First-principles data

With r²SCAN shifted to the HSE06 gap, we obtain for AgGaO2 (I-42d) a calculated energy difference ΔE (absorption onset minus band gap) of 0.16 eV, a photon energy hν at the 10 per micron onset of direct absorption of 3.82 eV, a coefficient of direct absorption for 589 nm light of 3.3 per μm and a photovoltaic efficiency limit of a 0.5 μm film from direct optical transitions of 23.6 %.
Calculations on Sr2NiPtO6 (C2/m) with r²SCAN+U yield an electronic density of states N(EF) with SO coupling of 0.37 per eV per atom.
Calculations on 121Sb Mössbauer spectroscopy of Sr5Mg2Sb5F (Cmcm) with r²SCAN+rVV10 yield an average isomer shift relative to InSb of 1.16 mm/s.
With r²SCAN+rVV10, we obtain for K2CaUS4 (P2/m) a magnetic moment per atom of 0.25 Bohr magnetons per atom.
Calculations on Na2SrPuF8 (I-4m2) with r²SCAN+U yield a magnetic moment at the Pu site of 3.59 μB.
Calculations on La2PtTe (P63/mmc) with r²SCAN+rVV10 yield a calculated Eg of 0.00 eV.
With r²SCAN, we obtain for Zr3ON (R-3) a colour parameter L* of 73, an a* coordinate in CIELAB color space of 3, a b* coordinate in CIELAB colour space of 4 and a C* of 5.
Calculations on Na2Cd2OsO6 (C2/m) with r²SCAN yield a VB1–VB2 splitting in the spin channel of the VBM of 0.03 eV.
Calculations on Sr4ScTi3O12 (Im-3m) with r²SCAN yield a colour parameter L* of 44, an a* coordinate in CIELAB color space of 0.00, a b* coordinate in CIELAB colour space of -6 and a C* of 6.
With r²SCAN+rVV10, we obtain for Sm3Au3Bi4 (I-43d) (remark: 4f levels left out) an E_hull of 0.0 meV/atom, a density ρ of 11.98 g/cm³ and an E_form (SOC) of -0.804 eV atom⁻¹.
With r²SCAN, we obtain for CuAlHfS4 (Imma) a me* along a of 0.16 m_e, a me*[010] of 0.41 m_e and an effective electron mass in the c direction of 0.44 m_e.
With r²SCAN, we obtain for Ag3GeF9 (C2/c) a mean net atomic charge of Ag from Bader analysis of 1.15 e, a mean net atomic charge of Ge from Bader analysis of 2.79 e and a mean net atomic charge of F from Bader analysis of -0.69 e.
With r²SCAN shifted to the HSE06 gap, we obtain for Ba2GaRuO6 (Fm-3m) a n(0) of 2.42, an electronic part of the relative permittivity (εel) of 5.84, a n(589 nm) of 2.63, a photon energy hν at the 1 per micron onset of direct absorption of 2.75 eV, a calculated energy difference ΔE (absorption onset minus band gap) of 0.51 eV and a photon energy hν at the 10 per micron onset of direct absorption of 2.83 eV.
With r²SCAN, we obtain for Mg13Au2 (P-1) an electronic density of states at the Fermi level N(EF) of 0.35 per eV per atom.
Calculations on ScMg2In5 (I4/mmm) with r²SCAN yield a Bader volume averaged over Sc sites of 13.6 Å3, a Bader volume averaged over Mg sites of 8.9 Å3 and a Bader volume averaged over In sites of 31.0 Å3.
Calculations on PtAu6Zn (I4/mmm) with r²SCAN yield a zz component of the Zn electric-field-gradient tensor in its principal axis system of 1.25 ×10²¹ V/m², a (Vxx − Vyy)/Vzz at the Zn site of 0.00, a magnitude of CQ(Zn) of 3.67 MHz and a highest NQR transition frequency for Zn of 1.10 MHz.
With r²SCAN, we obtain for CoAsTe (P213) a zz component of the Co electric-field-gradient tensor in its principal axis system of -4.00 ×10²¹ V/m², a (Vxx − Vyy)/Vzz at the Co site of 0.00, a magnitude of CQ(Co) of 40.7 MHz, a highest NQR transition frequency for Co of 8.72 MHz, a zz component of the As electric-field-gradient tensor in its principal axis system of 18.4 ×10²¹ V/m² and a (Vxx − Vyy)/Vzz at the As site of 0.00.
With HSE06, we obtain for C20H28N8Na2NiO6 (P-1) a calculated Eg of 4.30 eV.
With r²SCAN, we obtain for Zr3Al2 (P4/mbm) a plasma energy ħω_p of 4.22 eV, a r.m.s. Fermi speed of 3.70 ×10⁵ m/s, an electrical resistivity times electron MFP of 11.0 ×10⁻¹⁶ Ω m², a minimum plasma energy ħω_p of 2.84 eV, a maximum Drude plasma frequency of 6.12 eV and a product of resistivity and electron mean free path along the most favourable axis of 5.68 ×10⁻¹⁶ Ω m².
Calculations on K4LiNp3O12 (I4/mmm) with r²SCAN+U yield an O 2p PDOS per atom integrated over occupied states of 4.6 and an oxygen 2p band centre (filled states only, valence band top at zero) of -2.08 eV.
With r²SCAN, we obtain for ZrNb2Ru3 (Cmmm) a colour parameter L* of 79, an a* coordinate in CIELAB color space of -1, a b* coordinate in CIELAB colour space of -3 and a C* of 3.
Calculations on Ba2Au3ZnBi4 (P-4m2) with r²SCAN+rVV10 yield a R(450 nm) of 50 %, a R(550 nm) of 50 %, a R(633 nm) of 51 % and a R(650 nm) of 52 %.
With r²SCAN+rVV10, we obtain for Ca3DyAs3 (Cc) a me* of 1.50 m_e.
Calculations on Hg3TeS2F6 (P-3m1) with r²SCAN+rVV10 yield a me* (∥ ab) of 1.6 m_e and an effective electron mass in the c direction of 1.8 m_e.